## Sr2SnO4 (strontium orthostannate) (space group Pbam)
DFT-r2SCAN results
magnetic moment: 0.00 μB/atom

## GaSbSe (space group Pnma)
r2SCAN+rVV10 results
magnetic moment: 0.00 μB/atom

## Li3CaMgGe4 (space group Amm2)
DFT-r2SCAN results
magnetic moment: 0.00 μB/atom

## BiSnYLi (space group P4/nmm)
DFT-r2SCAN results
magnetic moment: 0.00 μB/atom

## HgAgCa3N3 (space group I4mm)
r2SCAN+rVV10 results
magnetic moment: 0.00 μB/atom

## AgSbTe (space group C2/m)
r2SCAN+rVV10 results
magnetic moment: 0.00 μB/atom

## Ta2BaSi4O14 (space group Pc)
DFT-r2SCAN results
magnetic moment: 0.00 μB/atom

## YAlSi2O4N2 (space group C2/c)
DFT-r2SCAN results
magnetic moment: 0.00 μB/atom

## MoMg3Cu4O8 (space group R-3m)
r2SCAN+U results
magnetic moment: 0.00 μB/atom

## Al2Ga4P4S3 (space group Imm2)
r2SCANh results
magnetic moment: 0.00 μB/atom

## Bi2SeS2 (space group Pnma)
DFT-r2SCAN results
magnetic moment: 0.00 μB/atom

## Na3SbSe3 (space group P2_13)
r2SCAN+rVV10 results
magnetic moment: 0.00 μB/atom

## Mg3B2O2 (space group R-3m)
r2SCAN+rVV10 results
magnetic moment: 0.00 μB/atom

## VCrON (space group Pmm2)
DFT-r2SCAN results
magnetic moment: 0.00 μB/atom

## VCs3Te3Se (space group Pnma)
r2SCAN+rVV10 results
magnetic moment: 0.00 μB/atom

## NiP (space group P63/mmc)
DFT-r2SCAN results
magnetic moment: 0.00 μB/atom

## Mo2Sc (space group P6_3/mmc)
DFT-r2SCAN results
magnetic moment: 0.00 μB/atom

## CuAg2O4 (space group P2_1/c)
DFT-HSE06 results
magnetic moment: 0.00 μB/atom

## In4SbTe3 (space group Pm-3m)
r2SCAN+rVV10 results
magnetic moment: 0.00 μB/atom

## Nb6CdS8 (space group P-3)
DFT-r2SCAN results
magnetic moment: 0.00 μB/atom

## LaMg2TaN4 (space group P3121)
DFT-PBEsol results
magnetic moment: 0.00 μB/atom

## BiNiO3 (bismuth nickelate) (space group Pnma)
DFT-r2SCAN results
magnetic moment: 0.00 μB/atom

## AgCsSiTe3 (space group P222_1)
DFT-r2SCAN results
magnetic moment: 0.00 μB/atom

## GaKTe2 (space group C2)
r2SCAN+rVV10 results
magnetic moment: 0.00 μB/atom

## Al2GaTc3Si3 (space group Pmmn)
HSEsol results
magnetic moment: 0.00 μB/atom

## Al3B8 (space group Pmmm)
DFT-r2SCAN results
magnetic moment: 0.00 μB/atom

## CaCr2O7 (space group P21)
DFT-r2SCAN results
magnetic moment: 0.00 μB/atom

## Al2HfGe (space group I4/mmm)
DFT-r2SCAN results
magnetic moment: 0.00 μB/atom

## SrLi2GeS4 (space group I-42m)
DFT-HSE06 results
magnetic moment: 0.00 μB/atom

## Mn3Ta6O11 (space group P-3m1)
r2SCAN+U results
remark: the magnetic order is undecided
magnetic moment: 0.00 μB/atom

## Bi3NaSe4 (space group Pm-3m)
r2SCAN+rVV10 results
magnetic moment: 0.00 μB/atom

## SnWTaHf (space group Cmcm)
DFT-PBEsol results
magnetic moment: 0.00 μB/atom